crystal, symmetry, functional, remark, absorption onset (α = 1 μm⁻¹) [eV]
NaSnAs, P63mc, "r2SCAN+rVV10 with independent particles and r2SCAN+rVV10's gap, where absorption reaches 1 per μm", "by direct transitions alone, 1.00 eV above the indirect gap", 1.49